First-principles data

Task: estimate the r2SCAN meta-GGA result for Cs<sub>2</sub>HgCl<sub>4</sub> (caesium tetrachloromercurate) in P2<sub>1</sub>/c.
Answer: magnetization M 0.00 μB per atom

Task: estimate the r2SCAN+rVV10 result for Al<sub>4</sub>In<sub>5</sub>Mg<sub>3</sub>C<sub>4</sub> in P-3m1.
Answer: magnetization M 0.00 μB per atom

Task: estimate the r2SCAN+rVV10 result for Hf<sub>3</sub>Cl<sub>10</sub> in Cm.
Answer: magnetization M 0.00 μB per atom

Task: estimate the r2SCAN meta-GGA result for InKCl<sub>4</sub> in Pnna.
Answer: magnetization M 0.00 μB per atom

Task: estimate the r2SCAN meta-GGA result for AlPd<sub>2</sub>Ca<sub>2</sub> in Immm.
Answer: magnetization M 0.00 μB per atom

Task: estimate the DFT (PBEsol) result for MgRhH3 in Pm-3m.
Answer: magnetization M 0.00 μB per atom

Task: estimate the r2SCAN meta-GGA result for CsB(OH)4 in P4212.
Answer: magnetization M 0.00 μB per atom

Task: estimate the r2SCAN+rVV10 result for Tl<sub>2</sub>TeO<sub>3</sub> (thallium(I) tellurite) in Pna2<sub>1</sub>.
Answer: magnetization M 0.00 μB per atom

Task: estimate the r2SCAN meta-GGA result for Pr4O5Se in Pm (remark: 4f moments left out).
Answer: magnetization M 0.00 μB per atom

Q: What does r2SCAN meta-GGA give for orthorhombic copper germanium selenide?
A: The magnetization M is 0.00 μB per atom.

Q: What does r2SCAN+rVV10 give for AcSbTe3Se in P4mm?
A: The magnetization M is 0.00 μB per atom.

Task: estimate the DFT (PBEsol) result for PtRhHfLi in F-43m.
Answer: magnetization M 0.00 μB per atom

Q: What does r2SCAN+rVV10 give for SnHf<sub>2</sub>Te<sub>2</sub> in R-3m?
A: The magnetization M is 0.00 μB per atom.

Task: estimate the r2SCAN+rVV10 result for GaBi<sub>8</sub>B<sub>23</sub>S<sub>48</sub> in P1.
Answer: magnetization M 0.00 μB per atom

Q: What does r2SCAN meta-GGA give for TiBaLi<sub>2</sub>Se<sub>4</sub> in I-42m?
A: The magnetization M is 0.00 μB per atom.

Q: What does DFT (PBEsol) give for Ti<sub>2</sub>CsAs<sub>2</sub>H in P4/mmm?
A: The magnetization M is 0.00 μB per atom.

Task: estimate the r2SCAN meta-GGA result for Co<sub>2</sub>YSi<sub>2</sub> in I4/mmm.
Answer: magnetization M 0.00 μB per atom

Q: What does r2SCAN meta-GGA give for Ca<sub>3</sub>La<sub>3</sub>B<sub>5</sub>O<sub>15</sub> in P6<sub>3</sub>mc?
A: The magnetization M is 0.00 μB per atom.

Task: estimate the r2SCAN meta-GGA result for Nb3Bi in Pm-3n.
Answer: magnetization M 0.00 μB per atom

Task: estimate the r2SCAN+rVV10 result for Tl<sub>2</sub>AuBr in I4/mcm.
Answer: magnetization M 0.00 μB per atom

Q: What does r2SCAN meta-GGA give for AuLaSb in P6<sub>3</sub>/mmc?
A: The magnetization M is 0.00 μB per atom.

Task: estimate the r2SCAN meta-GGA result for Pb<sub>2</sub>Sr in Imma.
Answer: magnetization M 0.00 μB per atom

Task: estimate the r2SCAN+rVV10 result for RbP<sub>4</sub>O<sub>6</sub>Br in P6/mmm.
Answer: magnetization M 0.00 μB per atom

Task: estimate the r2SCAN+rVV10 result for PdFeAs<sub>4</sub> in Fdd2.
Answer: magnetization M 0.00 μB per atom